First-principles data

At the r²SCAN level, HfN (hafnium nitride) in Fm-3m, cubic shows a mean net Bader charge per Hf atom of 1.97 e and a mean net Bader charge per N atom of -1.97 e.